- ScAlB$_2$N$_4$ (Pm): PBEsol static ε$_r$ 42.9
- zinc hexafluorotitanate (ZnTiF$_6$) (Fm$\bar{3}$m), -3% biaxial strain parallel to (001): r2SCAN static ε$_r$ 9.7